First-principles data

According to DFT (r2SCAN), Mo$_2$Ni$_2$Si$_3$Ge [P4mm] has a volumetric mass density of 7.511 g cm⁻³, an average nearest-neighbor distance of 2.528 Å, a lattice parameter along the a axis of 3.035 Å and a c-axis lattice parameter of 11.19 Å.